formula & space group & functional & remark & result & expt. \\
\hline
Ca$_{3}$PI$_{3}$ & I4$_{1}$32, #214 & r2SCAN+rVV10 & - & highest phonon frequency 304 cm-1; highest longitudinal phonon frequency at gamma 304 cm-1; mean phonon frequency 137 cm-1; Debye temperature of the mean phonon frequency 263 K; widest phonon gap 12 cm-1; zero point energy 25.5 meV/atom & - \\
ScAlIrO6 & P-31c & r2SCAN & - & highest phonon frequency 758 cm-1; mean phonon frequency 413 cm-1; Debye temperature of the mean phonon frequency 793 K; widest phonon gap 26 cm-1; zero point energy 76.8 meV/atom; isochoric specific heat at 298 K 0.444 J/(g K) & - \\
HgCd$_{3}$Te$_{4}$ & P$\bar{4}$3m, #215 & r2SCAN+rVV10 & - & highest phonon frequency 161 cm-1; highest longitudinal phonon frequency at gamma 161 cm-1; mean phonon frequency 97 cm-1; Debye temperature of the mean phonon frequency 186 K; widest phonon gap 7 cm-1; zero point energy 18.0 meV/atom & - \\
face-centered cubic platinum & - & r2SCAN & - & highest phonon frequency 192 cm-1; mean phonon frequency 117 cm-1; Debye temperature of the mean phonon frequency 224 K; widest phonon gap 0 cm-1; zero point energy 21.7 meV/atom; isochoric specific heat at 298 K 0.124 J/(g K) & Debye temperature = 240 K (calorimetric, low-temperature limit) \\
VO(OH)2 & C2/c & r2SCAN+U+rVV10 & - & highest phonon frequency 3314 cm-1; highest longitudinal phonon frequency at gamma 3314 cm-1; mean phonon frequency 835 cm-1; Debye temperature of the mean phonon frequency 1602 K; widest phonon gap 1646 cm-1; zero point energy 155.3 meV/atom & - \\
Mg$_{4}$Sb$_{2}$O$_{9}$ & P$\bar{3}$c1, #165 & r2SCAN & - & highest phonon frequency 752 cm-1; highest longitudinal phonon frequency at gamma 752 cm-1; mean phonon frequency 403 cm-1; Debye temperature of the mean phonon frequency 773 K; widest phonon gap 13 cm-1; zero point energy 75.0 meV/atom & - \\
Sr$_{2}$Mg$_{17}$ & P6$_{3}$/mmc, #194 & r2SCAN & - & highest phonon frequency 316 cm-1; mean phonon frequency 168 cm-1; Debye temperature of the mean phonon frequency 322 K; widest phonon gap 0 cm-1; zero point energy 31.2 meV/atom; isochoric specific heat at 298 K 0.758 J/(g K) & - \\
Cs2KCuF6 & Fm-3m & r2SCAN & - & highest phonon frequency 506 cm-1; highest longitudinal phonon frequency at gamma 502 cm-1; mean phonon frequency 209 cm-1; Debye temperature of the mean phonon frequency 402 K; widest phonon gap 83 cm-1; zero point energy 38.9 meV/atom & - \\
Ba2BiInO6 & Fm-3m & r2SCAN & has imaginary modes; may be too low, without LO-TO splitting & highest phonon frequency 705 cm-1 & - \\
black dioptase (CuSiO3) & R-3 & r2SCAN & - & highest phonon frequency 1097 cm-1; highest longitudinal phonon frequency at gamma 1097 cm-1; mean phonon frequency 475 cm-1; Debye temperature of the mean phonon frequency 912 K; widest phonon gap 61 cm-1; zero point energy 88.4 meV/atom & - \\
BaNiSn$_{3}$ & I4mm, #107 & r2SCAN & - & highest phonon frequency 198 cm-1; mean phonon frequency 113 cm-1; Debye temperature of the mean phonon frequency 217 K; widest phonon gap 10 cm-1; zero point energy 21.0 meV/atom; isochoric specific heat at 298 K 0.220 J/(g K) & - \\
Li$_{2}$PdH$_{2}$ & I4/mmm, #139 & r2SCAN & - & highest phonon frequency 1824 cm-1; mean phonon frequency 534 cm-1; Debye temperature of the mean phonon frequency 1024 K; widest phonon gap 734 cm-1; zero point energy 99.3 meV/atom; isochoric specific heat at 298 K 0.677 J/(g K) & - \\
KGeH & P2$_{1}$/m, #11 & r2SCAN+rVV10 & - & highest phonon frequency 1805 cm-1; highest longitudinal phonon frequency at gamma 1796 cm-1; mean phonon frequency 432 cm-1; Debye temperature of the mean phonon frequency 828 K; widest phonon gap 906 cm-1; zero point energy 80.3 meV/atom & - \\
zinc orthosilicate phase IV & - & r2SCAN & - & highest phonon frequency 1005 cm-1; highest longitudinal phonon frequency at gamma 1005 cm-1; mean phonon frequency 423 cm-1; Debye temperature of the mean phonon frequency 811 K; widest phonon gap 203 cm-1; zero point energy 78.6 meV/atom & Zn2SiO4 (willemite, R-3): Debye temperature = 815 K (298 K, calorimetric, effective value from room-temperature heat capacity) \\
Li$_{3}$CeSb$_{2}$ & P$\bar{3}$m1, #164 & r2SCAN & may be too low, without LO-TO splitting & highest phonon frequency 386 cm-1 & - \\
ScV$_{3}$O$_{9}$ & C2/c, #15 & r2SCAN & - & highest phonon frequency 1045 cm-1; highest longitudinal phonon frequency at gamma 1045 cm-1; mean phonon frequency 405 cm-1; Debye temperature of the mean phonon frequency 777 K; widest phonon gap 113 cm-1; zero point energy 75.3 meV/atom & - \\
Ba$_{2}$Zn$_{2}$As$_{3}$ & C2/m, #12 & r2SCAN+rVV10 & may be too low, without LO-TO splitting & highest phonon frequency 238 cm-1 & - \\
ferroelectric rubidium dihydrogen orthophosphate & - & r2SCAN & - & highest phonon frequency 2637 cm-1; highest longitudinal phonon frequency at gamma 2633 cm-1; mean phonon frequency 721 cm-1; Debye temperature of the mean phonon frequency 1384 K; widest phonon gap 1107 cm-1; zero point energy 134.1 meV/atom & - \\
copper(II) hexafluoroantimonate & P$\bar{1}$, #2 & r2SCAN+rVV10 & - & highest phonon frequency 722 cm-1; highest longitudinal phonon frequency at gamma 722 cm-1; mean phonon frequency 308 cm-1; Debye temperature of the mean phonon frequency 591 K; widest phonon gap 47 cm-1; zero point energy 57.3 meV/atom & - \\
monoclinic diarsenic triselenide & P2$_{1}$/c, #14 & r2SCAN+rVV10 & - & highest phonon frequency 282 cm-1; mean phonon frequency 146 cm-1; Debye temperature of the mean phonon frequency 280 K; widest phonon gap 46 cm-1; zero point energy 27.2 meV/atom; isochoric specific heat at 298 K 0.306 J/(g K) & As2Se3 (amorphous): Debye temperature = 350 K (calorimetric, glass, from Cp-T curves up to Tg, ±50 K, heat capacity curves) \\
ThGeO4 & I41/amd & r2SCAN & - & highest phonon frequency 853 cm-1; highest longitudinal phonon frequency at gamma 832 cm-1; mean phonon frequency 357 cm-1; Debye temperature of the mean phonon frequency 685 K; widest phonon gap 154 cm-1; zero point energy 66.4 meV/atom & - \\
LaBiRu$_{2}$O$_{7}$ & Imma, #74 & r2SCAN & has imaginary modes; may be too low, without LO-TO splitting & highest phonon frequency 641 cm-1 & - \\
Pd$_{2}$O$_{2}$F$_{3}$ & C2/c, #15 & r2SCAN & may be too low, without LO-TO splitting & highest phonon frequency 634 cm-1 & - \\
Na$_{3}$MoO$_{4}$Cl & P4/nmm, #129 & r2SCAN & - & highest phonon frequency 920 cm-1; highest longitudinal phonon frequency at gamma 920 cm-1; mean phonon frequency 295 cm-1; Debye temperature of the mean phonon frequency 567 K; widest phonon gap 426 cm-1; zero point energy 54.9 meV/atom & - \\